DFT results

When an O atom (bonded to 1 In, 1 Ga and 1 Zn at 1.85 to 2.04 Å) in InGaZnO4 (amorphous, low density, 5.53 g/cm³) (pristine, quenched model 5) is calculated with HSE06 on r2SCAN geometries (remark: such values missed their lab check; a learned potential made the glass; the sign means little, as η is near 1), the ¹⁷O quadrupole coupling constant (C_Q) is 4.71 MHz.